{"formula": "amorphous indium gallium zinc oxide with an atomic ratio of In:Ga:Zn = 2:1:2", "case": "O atom (neighbours Ga at 1.86 Å (which has 4 O), Zn at 1.95 Å (4 O), Zn at 2.07 Å (2 O), In at 2.43 Å (6 O); 3.3 Å from the defect) at an O vacancy holding one H (charge -1; as H on metal; the missing O was bonded to 2 In and 2 Zn; nearest metals In at 2.2 Å, In at 2.2 Å, Zn at 2.5 Å, Zn at 2.9 Å and Zn at 3.0 Å)", "xc": "LAK ΔSCF on r2SCAN geometries", "remark": "not checked against measurements; a learned potential made the glass; it may ionize in a larger cell; metals trap two of the electrons, and in HSE06 such forms are almost never as stable as charge +1; includes a lasting rearrangement of the glass; without the cell's charged background, about 0.2 eV higher per unit of positive charge", "ΔEB(O 1s) with respect to the pristine-film O average [eV]": 0.52}
{"formula": "amorphous indium gallium zinc oxide with an atomic ratio of In:Ga:Zn = 1:1:4", "case": "O atom (neighbours Zn at 1.87 Å (which has 4 O), Zn at 2.07 Å (4 O), In at 2.10 Å (5 O), Zn at 2.44 Å (5 O); 3.99 Å from the defect) at an O vacancy (charge 0; the missing O was bonded to 1 Ga and 2 Zn; nearest metals Ga at 1.5 Å, Zn at 1.7 Å, Zn at 1.7 Å, Zn at 3.4 Å and Zn at 3.4 Å)", "xc": "r2SCAN ΔSCF", "remark": "not checked against measurements; a learned potential made the glass", "ΔEB(O 1s) with respect to the pristine-film O average [eV]": -0.61}
{"formula": "InGaZnO4 in a low-density amorphous state at 5.24 g/cm³", "case": "O atom (of a hydroxyl; neighbours Ga at 1.93 Å (which has 3 O), In at 2.09 Å (5 O), In at 2.62 Å (6 O); H at 1.012 Å; 1.01 Å from the defect) at interstitial H (charge -1; as a hydroxyl; nearest metals Ga at 2.5 Å, In at 2.6 Å, In at 2.8 Å, In at 2.8 Å and In at 3.1 Å)", "xc": "LAK ΔSCF on r2SCAN geometries", "remark": "a learned potential made the glass; metals trap two of the electrons, and in HSE06 such forms are almost never as stable as charge +1; without the cell's charged background, about 0.2 eV higher per unit of positive charge", "ΔEB(O 1s) with respect to the pristine-film O average [eV]": 1.25}
{"formula": "HfO2(001) (monoclinic, aminated, 3.8 bridging NH2 + 3.8 bridging OH per nm²)", "case": "O atom (in C5H7O2; bonded to C, and to 2 Hf of the surface) of reacted acetylacetone (enol) (split into C5H7O2 (on Hf) and H (on N)), coverage 0.95 per nm²", "xc": "HSE06 ΔSCF on r2SCAN+rVV10 geometries", "remark": "not checked against measurements; the surface is metastable, as it has a lower form; other products may be lower", "O 1s core-level shift vs. C-bonded O in gaseous Hacac [eV]": -0.58}
{"formula": "α-Al2O3", "sg": "R-3c", "case": "P on Al's site, charge 0, atom: O with 3 Al at 1.78 to 1.92 Å, 2.4 Å from the defect", "xc": "r2SCAN ΔSCF", "remark": "such values missed their lab check", "O 1s binding energy shift with respect to the pristine bulk [eV]": -1.10, "O 1s initial-state CLS vs. defect-free bulk [eV]": -0.87, "core-hole screening component of the oxygen 1s XPS chemical shift vs. the defect-free crystal [eV]": -0.23}
{"formula": "amorphous ternary oxide containing indium and zinc in a mole ratio of 5 to 1", "case": "O atom (of a hydroxyl; neighbours In at 2.10 Å (which has 4 O), In at 2.29 Å (6 O), In at 2.38 Å (6 O); H at 1.002 Å; 1.0 Å from the defect) at interstitial H (charge +1; as a hydroxyl; nearest metals In at 2.5 Å, In at 2.7 Å, In at 2.8 Å, In at 2.8 Å and In at 2.9 Å)", "xc": "LAK ΔSCF on r2SCAN geometries", "remark": "a learned potential made the glass; without the cell's charged background, about 0.2 eV higher per unit of positive charge", "ΔEB(O 1s) with respect to the pristine-film O average [eV]": 1.70}
{"formula": "Mo(110), with half a layer of O in threefold hollows (2×1)", "case": "O atom (bonded to C, and to 2 Mo of the surface) of intact adsorbed tricarbonyl(1,3-cyclohexadiene)ruthenium, coverage 0.89 per nm²", "xc": "PBEsol ΔSCF on r2SCAN+rVV10 geometries", "remark": "not checked against measurements; at best metastable, as a reacted form is lower", "core-level O 1s binding-energy shift (relative to O bonded to C in gaseous Ru(chd)(CO)3, after adding the adsorbate-free surface's work function) [eV]": -2.41}
{"formula": "alpha-quartz SiO2", "sg": "P3221", "case": "Ge on Si's site next to a vacancy of O, charge 0, atom: O with 1 Si at 1.61 Å and 1 Ge at 1.78 Å, 1.8 Å from the defect", "xc": "r2SCAN ΔSCF", "remark": "such values missed their lab check", "O 1s binding energy shift with respect to the pristine bulk [eV]": -0.83, "O 1s initial-state CLS vs. defect-free bulk [eV]": -0.24, "core-hole screening component of the oxygen 1s XPS chemical shift vs. the defect-free crystal [eV]": -0.59}
{"formula": "a-HfO2/a-InGa3Zn2O8 stack", "case": "O atom (bonded to 2 Ga at 1.87 to 1.89 Å, 1 Zn at 2.13 Å and 1 In at 2.48 Å; 2.8 Å from the defect's centre; 5.0 Å into the amorphous InGa3Zn2O8 from the interface) at an O vacancy (charge +2; 2.5 Å into the amorphous InGa3Zn2O8 from the interface) in a stack", "xc": "r2SCAN ΔSCF on HSE06 geometries", "remark": "atoms' shifts narrowly missed their lab check; one small model of the interface; includes a wider rearrangement of the stack", "EB − ⟨EB⟩ for O 1s (average taken inside the amorphous InGa3Zn2O8 without the defect) [eV]": 1.02}
{"formula": "Ru(0001)/a-SiO2/Ru(0001) stack with 1.1 extra O atoms per nm²", "case": "O atom (bonded to 2 Si at 1.62 to 1.67 Å with an angle of 127°; 2.6 Å from the defect's centre; 4.1 Å into the amorphous SiO2 from the electrode's outer plane) at an O vacancy (3.8 Å into the amorphous SiO2 from the electrode's outer plane) in a stack", "xc": "r2SCAN ΔSCF", "remark": "atoms' shifts narrowly missed their lab check; one small model of the interface; the shift's zero is unsure by a few tenths of an eV", "shift in the oxygen 1s core-electron binding energy from its mean between 3 and 5.5 Å from the metal in defect-free amorphous SiO2 [eV]": 0.04}
{"formula": "amorphous In-Ga-Zn oxide (In:Ga:Zn = 3:1:1)", "case": "O atom (neighbours Zn at 1.86 Å (which has 3 O), Zn at 1.93 Å (4 O), Zn at 1.94 Å (4 O); 3.38 Å from the defect) at an O vacancy holding one H (charge -1; as H on metal; the missing O was bonded to 2 In and 1 Zn; nearest metals Ga at 1.1 Å, Zn at 1.8 Å, Zn at 2.0 Å, In at 3.3 Å and Zn at 3.4 Å)", "xc": "r2SCAN ΔSCF", "remark": "not checked against measurements; a learned potential made the glass; it may ionize in a larger cell; metals trap two of the electrons, and in HSE06 such forms are almost never as stable as charge +1; without the cell's charged background, about 0.2 eV higher per unit of positive charge", "ΔEB(O 1s) with respect to the pristine-film O average [eV]": -0.53}
{"formula": "bare Ir(111)", "case": "O atom (bonded to C; O-C 1.17 Å; one of 3 alike) of intact adsorbed Mo(CO)6, coverage 0.98 per nm²", "xc": "PBEsol ΔSCF on r2SCAN+rVV10 geometries", "remark": "not checked against measurements; at best metastable, as a reacted form is lower", "O 1s XPS chemical shift (work function of the adsorbate-free surface added) from O bound to C in gas-phase molybdenum hexacarbonyl [eV]": -2.94}